PBE+D3(BJ) gives HfZrSe2Te2 (space group P2/m) a DOS within ~0.4 eV of EF of 0.243 states/eV per atom.